- gold monosulfide [#225]: DFT (LDA) (remark: doubtful) energy relative to the P21/c phase 83.22 meV atom⁻¹